Calculated properties

Within harmonic transition-state theory on optB88-vdW//rev-vdW-DF2, the dissociation of adsorbed CH2CH into adsorbed CH2C and H on the Al/Ir-terminated IrAl(110) surface (remark: the same calculation in rev-vdW-DF2 missed its lab check on barriers) is found to have a log10 of the forward rate constant in s⁻¹ at 200 °C of 8.6, a log10 of the forward rate constant in s⁻¹ at 300 °C of 9.4, a log10 of the forward rate constant in s⁻¹ at 400 °C of 10.0 and a log10 of the reverse rate coefficient in s⁻¹ per surface site at 300 °C, for unit coverages of the reacting species of 7.4.